single Cs adatom on a free-standing pristine 1T-HfS₂ monolayer; RPBE on r2SCAN+rVV10 geometries (remark: not checked against measurements; may not be converged); permeation barrier across the sheet, referenced to the landing site: 7.79 eV
unsupported 8-cation-layer (100) slab cleaved from ferroelectric o-HfO₂ (Pca21), c as the polar axis, uptake of 2 H₂O per surface in a 25 Å² cell; r2SCAN+rVV10 (remark: not checked against measurements); excess energy over the bulk monoclinic (P21/c) polymorph and free H₂O molecules at 0 K: 34.9 meV per cation; parent bulk phase energy with the monoclinic (P21/c) bulk set to zero: 44.8 meV per cation